DFT results

trigonal Be2MgS3 [P3m1] by hybrid DFT (HSE06) → total magnetic moment per atom 0.00 μB/atom
rhombohedral CdKBr3 [R-3] by r2SCAN+rVV10 → formation energy per atom -1.40 eV per atom
orthorhombic SiC [Pnnm] by hybrid DFT (HSE06) → calculated minimum direct energy gap 3.75 eV, theoretical density 3.20 g/cm^3, decomposition energy ΔEd (compound minus competing phases) 41 meV/atom; vs observed: SiC (cubic, F-43m): smallest direct gap 6.0 eV (300 K); SiC (α (hexagonal), P63mc): density 3.21 g/cm³
orthorhombic Re2Ba2O9 [P212121] by DFT (PBEsol) → K0 53 GPa